[DFT-LDA] Al₂Cd₂ZnSe₆ in P1, no. 1: cell volume per atom = 25.2 Å^3/atom
[DD-r2SCANH] CdCu₂SiTe₂S₂ in Fmm2, no. 42: calculated bandgap = 1.30 eV
[optB86b-vdW] In2Al3As2Sb3 in R3m, -4.5% biaxial strain in the (0001) plane: E_strain = 44.86 meV atom⁻¹, mean in-plane normal stress in the tension-positive convention = -5.726 GPa
[PET-MAD-S 1.6 (machine-learned potential)] Ag₂MgBa₃ in P4/mmm, no. 123: elastic stiffness constant C44 = 16.25 GPa, Hill-averaged Poisson ratio = 0.293, longitudinal wave velocity of the polycrystalline aggregate = 2.826 km/s, transverse wave speed cT in a polycrystalline solid = 1.530 km/s, Debye characteristic temperature from elastic data = 154.4 K
[PET-OMat-S (machine-learned potential)] YHfPt4Ga2 in P-6m2: GH = 50.41 GPa, Hill-averaged Young's modulus = 135.7 GPa, elastic stiffness constant C11 = 229.6 GPa, elastic stiffness constant C12 = 131.6 GPa, elastic stiffness constant C13 = 97.08 GPa, elastic stiffness constant C33 = 219.1 GPa
[DFT (PBEsol)] CaZn2AlSi in Imm2: ρ(300 K) = 11.3 uOhm cm
[PET-OMAD-S (machine-learned potential)] ordered PdAl₀.₇₅In₁.₂₅ in P4̄3m, no. 215: transverse wave speed cT in a polycrystalline solid = 1.787 km/s, Debye characteristic temperature from elastic data = 221.9 K
[PET-MAD-S 1.6 (machine-learned potential)] AgNa₂Au in I4̄m2, no. 119 (remark: doubtful: the cell and its end members may not have kept one structure): energy of mixing ΔE_mix (reference states: AuAg₃ and AuNa₃, both in space group I4/mmm) = -33.55 meV atom⁻¹